At the AM05 level, the neutral P self-interstitial (P_{i}) in wurtzite BP (36-atom cell, B-rich growth conditions) (remark: doubtful: it includes the strain energy of another functional's geometry) shows an energy of formation of 7.7 eV.
At the r2SCAN meta-GGA level, a neutral S vacancy (site 2 of 3) in InGaS3 (space group P61) (30-atom cell, from the pure elements) shows an energy of formation of 2.3 eV.
According to optB88-vdW, a neutral Ni vacancy (site 2 of 3) in VNi7 (space group P-6m2) (24-atom cell, Ni-rich) (remark: doubtful: it includes the strain energy of another functional's geometry) has an energy of formation of 1.4 eV.
At the HSE06 hybrid DFT level, a neutral missing Cd atom (VCd) (site 5 of 6) in HgCd6Te7 (space group R3m) (42 atoms per supercell, pure elements as reference) (remark: doubtful: it includes the strain energy of another functional's geometry) shows an energy of formation of 3.5 eV.